Computed values

HSE06 predicts that a Sn–vacancy defect pair (Sn_Ga–v_N) in wurtzite GaN [P63mc] (charge +1, spin 1/2, about C1 symmetry, nucleus: N with 3 Ga at 1.95 Å and 1 Sn at 2.10 Å, 5.05 Å from the atom with the most spin) has a principal ¹⁴N hyperfine value (smallest in size) of 21.7 MHz, a principal ¹⁴N hyperfine value (middle in size) of 21.9 MHz, a principal ¹⁴N hyperfine value (largest in size) of 28.6 MHz and a core-polarization part of the isotropic ¹⁴N hyperfine coupling of -1.84 MHz. RPBE ΔSCF on r2SCAN+rVV10 geometries predicts that a surface Ru atom (bonded to H and 9 Ru; level with the adsorbate-free surface's top heavy atom; one of 3 alike) beside intact adsorbed Hf(OtBu)4 on bare Ru(0001) (coverage 0.63 per nm²) (remark: its lab check passed, but had no case like this) has a core-level Ru 3d5/2 binding energy (from the Fermi level, calibrated to one measured line) of 279.63 eV and a core-level Ru 3d5/2 binding-energy shift (relative to the substrate's own line) of -0.37 eV.